{"formula": "an As dangling bond (backed by one As, one Ga and one In) near the interface of Al2O3 on As-terminated In0.5Ga0.5As(001)", "case": "1.4 Å into the In0.5Ga0.5As from interface 2, the lower As-terminated (001) face of In0.5Ga0.5As against Al2O3, total charge 0, reaction: among the atoms of As• + H2S, a step that forms As-S", "xc": "HISS", "remark": "one path at one site in one model; not checked against measurements", "FS energy referenced to the separated reactants, neutral dangling bond and gas-phase H2S [eV]": -0.35}
{"formula": "the aqueous cleavage of the Si-N bond of Si(NH2)3-NHSi(OH)3 (a cluster model of silicon nitride) by HF with H3O⁺", "case": "3 further explicit waters, etchant at 1 mol/L, its parts already together, associative path", "xc": "LC-ωPBE-D3(BJ)/SMD//B3LYP-D4", "remark": "this method missed its lab check", "Gibbs energy change ΔG for forming the prereaction complex from the separated reactants at 25 °C [kJ mol⁻¹]": -48.3, "G(TS2) − ΣG(isolated reactants) for the Si–O bond-forming step at 25 °C [kJ mol⁻¹]": -82.3}